Simulation summary

NaMgF3 (Cmcm, orthorhombic), holes in the valence band
functional: r2SCAN with spin–orbit coupling
remark: The holes are so heavy that they may hop rather than move in bands, which the calculation assumes
S at carrier concentration 1e+18 cm⁻³ and T = 600 K: 900 μV/K
S at carrier concentration 1e+19 cm⁻³ and T = 600 K: 702 μV/K
S at carrier concentration 1e+20 cm⁻³ and T = 600 K: 504 μV/K
S at carrier concentration 1e+21 cm⁻³ and T = 600 K: 307 μV/K

Ti9SnO20 (C2/m), electrons
functional: HSE06 with spin–orbit coupling
S at carrier concentration 1e+18 cm⁻³ and T = 900 K: -820 μV/K
S at carrier concentration 1e+19 cm⁻³ and T = 900 K: -622 μV/K
S at carrier concentration 1e+20 cm⁻³ and T = 900 K: -423 μV/K
S at carrier concentration 1e+21 cm⁻³ and T = 900 K: -225 μV/K

Mg2MnWO6 (R3), at 600 K
functional: r2SCAN+U
ω at 50% κph accumulation: 62 cm⁻¹
ω at 90% κph accumulation: 154 cm⁻¹

NiMn2Ti3(PO4)6 (R3, rhombohedral), at 600 K
functional: r2SCAN+U
heat-carrier mean free path (median): 13 nm
median vg (heat carriers): 3.8 km/s
median lifetime of the phonons responsible for heat conduction: 3.6 ps